DFT results

[r²SCAN+rVV10] Si(111) with a full monolayer of H in on-top sites, band of the Si-H stretch of SiH bonded to three Si (the lower in wavenumber of 2 such; 2 modes per cell) at the reacting site after the step Si-H* + Hf(NEtMe)4 → Si-Hf(NEtMe)3* + HNEtMe, A_cell = 1.2 nm² (remark: the product may have lower forms): intensity-weighted average harmonic wavenumber = 2118 1/cm, 0→1 transition wavenumber (Morse oscillator estimate) = 2037 1/cm, harmonic frequency ω of the deuterated analog (D for H) = 1523 1/cm
[r²SCAN+rVV10] a-SiO2 (4.1 OH/nm²), band of the Si-O stretch of OH bonded to Si (mixed with the motion of the slab's own bonds; bend of OH bonded to Si; the higher in wavenumber of 2 such; 2 modes per cell) at the reacting site before the step O-H* + O-SiMe2(NMe2)* → (O)2SiMe2* + HNMe2 (earlier: SiMe2(NMe2)2 binds at O-H and loses NMe2 as HNMe2), A_cell = 1.5 nm² (remark: such values missed their lab check in r2SCAN+rVV10; one small patch, and a learned potential made the glass): intensity-weighted average harmonic wavenumber = 994 1/cm, harmonic frequency ω of the deuterated analog (D for H) = 1000 1/cm